First-principles data

formula  case  method  remark  bond dissociation energy at 0 K [eV]
HfF$_{3}$(OH)(g) dissociating to HfF$_{3}$(g) and OH(g)  -  ωB97M-V//ωB97X-D3(BJ)  not checked against measurements  5.80
WCl(NH$_{2}$)(g) dissociating to WCl(g) and NH$_{2}$(g)  -  ωB97M-V//ωB97X-D3(BJ)  not checked against measurements; a ground state's spin is unsure  4.19
gas-phase dissociation GeH3(OSiMe3) → GeH2(OSiMe3) + H  -  ωB97M-V//ωB97X-D3(BJ)  not checked against measurements  3.49
gas-phase dissociation n-C3F7OCF=CF2 → CF3CFCF2OCFCF2 + F  parent molecule: perfluoro(propyl vinyl ether)  r2SCAN-D4//ωB97X-D3(BJ)  not checked against measurements  4.82
symmetric cleavage of gas-phase C$_{2}$H$_{4}$ to give CH$_{2}$ + CH$_{2}$  parent molecule: ethylene  CCSD(T)//ωB97X-D3(BJ)  not checked against measurements  7.40
gas-phase dissociation SiH3(NsBu2) → SiH3 + NsBu2  -  PBE0-D3(BJ)//ωB97X-D3(BJ)  not checked against measurements  3.51
vapor-phase elimination of atomic H from SiH$_{3}$(NiPr$_{2}$) to give SiH$_{2}$(NiPr$_{2}$)  -  ωB97M-V//ωB97X-D3(BJ)  not checked against measurements  3.80
the gas-phase dissociation 1-C6H12 → CH2CHCH2CH2 + C2H5  parent molecule: 1-hexene  B2GP-PLYP-D3(BJ)//ωB97X-D3(BJ)  not checked against measurements  3.62
the gas-phase dissociation [LiI]2 → LiI + LiI  -  CCSD(T)//ωB97X-D3(BJ)  not checked against measurements  1.90
gas-phase dissociation GaMe2(CH2tBu) → GaMe(CH2tBu) + CH3  -  ωB97M-V//ωB97X-D3(BJ)  not checked against measurements  3.22
gas-phase dissociation Ru(EtCp)Et(CO) → RuEt(CO) + EtCp  -  B2GP-PLYP-D3(BJ)//ωB97X-D3(BJ)  not checked against measurements  4.46
gas-phase dissociation n-C5H12 → nPr + C2H5  parent molecule: pentane  CCSD(T)//ωB97X-D3(BJ)  not checked against measurements  3.73